Calculated properties

* H-transfer step from adsorbed CH₃NH₂ to the Ru(101̄1) surface, CH₃NH₂* → CH₂NH₂* + H*: rev-vdW-DF2 breaking C-H bond distance at the TS 1.48 angstrom, transition-state imaginary-mode wavenumber with immobile slab atoms, sign dropped 986 cm-1, q_ads(TS), net Bader charge -0.01 e, ΔE_ZPE‡ for the forward reaction -0.16 eV
* the reaction C2H4* + O* → CH2CH* + OH* on Mo(321): rev-vdW-DF2 breaking C-H bond distance at the TS 1.55 angstrom, length of the forming H-O bond in the transition state 1.25 angstrom, transition-state imaginary-mode wavenumber with immobile slab atoms, sign dropped 1492 cm-1, q_ads(TS), net Bader charge -1.83 e, ΔE_ZPE‡ for the forward reaction -0.13 eV
* H-transfer step from adsorbed CH₃CH₂O to the Rh(111) surface, CH₃CH₂O* → CH₃CHO* + H*: rev-vdW-DF2 breaking C-H bond distance at the TS 1.50 angstrom, transition-state imaginary-mode wavenumber with immobile slab atoms, sign dropped 731 cm-1, q_ads(TS), net Bader charge -0.33 e, ΔE_ZPE‡ for the forward reaction -0.17 eV